formula  space group  system  functional  strain energy [meV per atom]  ⟨σ$_∥$⟩ (tension positive) [GPa]
SiO2  Ama2  +1% biaxial strain in the (100) plane  Vashishta (force field)  0.562  0.612